First-principles data

1. BaTiOF4 (Pbcm): r²SCAN mean Ba Bader volume 23.2 Å3, mean Ti Bader volume 6.6 Å3, mean O Bader volume 13.7 Å3, mean F Bader volume 13.6 Å3
2. Zn₂Pd (#63): r²SCAN plasma frequency 7.00 eV, v_F,rms 10.7 ×10⁵ m/s, resistivity–mean free path product (ρλ) 11.0 ×10⁻¹⁶ Ω m², minimum plasma frequency 6.01 eV, largest principal plasma frequency 8.02 eV, electrical resistivity times electron mean free path (ρ·λ) for transport along the best axis 8.51 ×10⁻¹⁶ Ω m²
3. Zn₂CuPd (#59): r²SCAN Cu NQCC (absolute value) 8.28 MHz, highest Cu NQR frequency 4.63 MHz, zz component of the Zn electric-field-gradient tensor in its principal axis system 1.11 ×10²¹ V/m², η_Q(Zn) 0.13, Zn NQCC (absolute value) 3.28 MHz, highest Zn NQR frequency 0.982 MHz
4. népouite (Ni₃Si₂O₉H₄) (#157): r2SCAN+U+rVV10 average Bader charge of Ni 1.37 e, average Bader charge of H 0.58 e, average Bader charge of Si 3.33 e, average Bader charge of O -1.46 e
5. SmPrCs₂Se₄ (#10): r2SCAN+rVV10 cell volume per atom 34.0 Å³/atom
6. Ti3CSe3 (P21/m): r²SCAN plasma frequency 1.78 eV, v_F,rms 2.76 ×10⁵ m/s, resistivity–mean free path product (ρλ) 47.0 ×10⁻¹⁶ Ω m², minimum plasma frequency 0.53 eV, largest principal plasma frequency 2.91 eV, electrical resistivity times electron mean free path (ρ·λ) for transport along the best axis 18.2 ×10⁻¹⁶ Ω m²
7. WTa₃ (#166): r²SCAN partial DOS of Ta 5d states at E_F per eV and Ta atom 0.91, partial DOS of W 5d states at E_F per eV and W atom 0.63
8. Ru₃Sc₃As₂P (#189): r²SCAN average Bader charge of Sc 1.60 e, average Bader charge of Ru -0.52 e, average Bader charge of As -1.32 e, average Bader charge of P -0.60 e
9. Mg₇Sc₂ (#162): r²SCAN (remark: metallic, and in good metals electrons carry most of the heat) ratio of bulk modulus to shear modulus 1.67, longitudinal sound velocity 6.06 km/s, v_t 3.50 km/s, mean acoustic wave velocity 3.88 km/s, Debye temp. 405 K, amorphous limit of the lattice thermal conductivity 0.89 W/m·K
10. InAt (#63): HSE calculated minimum direct band gap 1.09 eV, calculated band-gap energy (incl. SOC) 0.67 eV, calculated smallest same-k valence-to-conduction gap with SOC 0.68 eV
11. FeN₂F₂ (#12): r2SCAN+rVV10 electron effective mass along [100] 23 m0, effective electron mass in the b direction 35 m0
12. C₁₂H₁₀BiI₃N₂ (#2): r2SCAN+rVV10 shifted to the HSE06 gap refractive index in the long-wavelength limit 2.10, electronic dielectric constant 4.40, real refractive index (589 nm) 2.26, static electronic birefringence 0.252, birefringence Δn at 589 nm 0.335, direct absorption onset at α = 1 μm⁻¹ 2.75 eV